Simulation summary

Crystal & Symmetry & Functional & Result \\
\hline
Nb-Mn-Al compound Nb4Mn5Al & P4/mmm, tetragonal & r²SCAN & Bader partial charge averaged over Nb sites 0.65 e; Bader partial charge averaged over Mn sites -0.58 e; Bader partial charge averaged over Al sites 0.32 e \\
cesium tin bromide (Cs2Sn3Br8) & C2/m, monoclinic & r2SCAN+rVV10 & Bader partial charge averaged over Cs sites 0.86 e; Bader partial charge averaged over Sn sites 1.18 e; Bader partial charge averaged over Br sites -0.66 e \\
MgCu4Sb & F-43m & r²SCAN & Bader partial charge averaged over Mg sites 1.60 e; Bader partial charge averaged over Cu sites -0.30 e; Bader partial charge averaged over Sb sites -0.41 e \\
C19H8AuCl10Tl & P-1, triclinic & r2SCAN+rVV10 & Bader partial charge averaged over Tl sites 0.72 e; Bader partial charge averaged over Au sites 0.16 e; Bader partial charge averaged over C sites 0.04 e; Bader partial charge averaged over H sites 0.05 e; Bader partial charge averaged over Cl sites -0.21 e \\